First-principles data

When scheelite-type barium tungsten oxide (space group I4_1/a, #88) (biaxially strained by +1% in the (001) plane) is calculated with DD-r2SCANH, the calculated smallest valence-to-conduction band gap at the same k-point is 7.957 eV. We ran HSE06 on GaAlB3N5 (space group R3m, #160) (under an applied pressure of 20 GPa) and found that its calculated smallest valence-to-conduction band gap at the same k-point is 4.863 eV.